DFT results

r²SCAN+rVV10 run on free-standing (100) film of 5 cation layers cut from body-centred tetragonal (P42/mnm) GaN, 5.5 x 5.5 x 3.2 Å reference cell for hkl, uncovered surfaces (remark: not checked against measurements) finished: longitudinal surface stress along the 3.19 Å edge of the surface cell (negative if compressive) = -1.31 N/m, surface stress component perpendicular to the 3.19 Å axis (positive in tension) = -1.33 N/m, magnitude of the surface shear stress along the 3.19 Å cell edge = 0.00 N/m